Simulation summary

r²SCAN+rVV10 run on AgAl2CuTe4 in I-4, (110) surface, outermost layer Te, subsurface CuAlTe, from the bulk band edges finished: ionization potential = 5.2 eV
r2SCAN run on Gd2Ge2O7 in C2/m, (110) surface, ending in 2 O over Gd, from the bulk band edges finished: ionization potential = 7.0 eV
HSE06 run on HfS3 in P21/m, (101) surface, ending in S over S and HfS, from the bulk band edges finished: ionization potential = 6.4 eV
HSE06 run on zincospiroffite (O8Te3Zn2), (001) surface, outermost layer O, subsurface Te, from the bulk band edges finished: ionization potential = 6.7 eV
r2SCAN run on calciborite (CaB2O4) in Pccn, (110) surface, ending in Ca over O, from the bulk band edges finished: ionization potential = 4.8 eV
r2SCAN run on BaAg2CuV2O8 in P-1, (001) surface, ending in half a plane of Cu over O, O, Ag, O, V, O and Ba, from the bulk band edges finished: ionization potential = 5.9 eV
r2SCAN run on SrRuO3 in P21/m, (11-1) surface, ending in O over O, from the bulk band edges finished: ionization potential = 4.4 eV
HSE06 run on H4PdRb2 in P42/mnm, (201) surface, outermost layer H, subsurface half a layer of Rb, H and Pd, from the bulk band edges finished: ionization potential = 5.3 eV
r2SCAN run on LiPSr in P63/mmc, (0001) surface, outermost layer half a layer of LiP, subsurface Sr, from the bulk band edges finished: ionization potential = 4.1 eV
r2SCAN run on Al2S3 in R-3c, (0001) surface, ending in Al over 3 S, from the bulk band edges finished: ionization potential = 7.4 eV
HSE06 run on Cu2GdO4 in C2/c, (110) surface, outermost layer half a layer of Cu, subsurface GdO, from the bulk band edges finished: ionization potential = 6.1 eV
HSE06 run on AsSb3Te6 in P21/m, (10-1) surface, outermost layer Te, subsurface As, Te and Sb, from the bulk band edges finished: ionization potential = 4.9 eV
HSE06 run on BiMoO6Sc in P-31c, (11-24) surface, outermost layer O, subsurface O and BiScMoO2, from the bulk band edges finished: ionization potential = 6.6 eV
r2SCAN run on Ca2O6SbY in R-3, (11-20) surface, outermost layer O, subsurface O and O, from the bulk band edges finished: ionization potential = 6.3 eV
r²SCAN+rVV10 run on AgGaTe2 in I-42d, (101) surface, ending in Ag over Te, from the bulk band edges finished: ionization potential = 5.0 eV
HSE06 run on NiSi64 in P-43m, (110) surface, outermost layer 16 Si, subsurface 16 Si and 16 Si, from the bulk band edges finished: ionization potential = 5.5 eV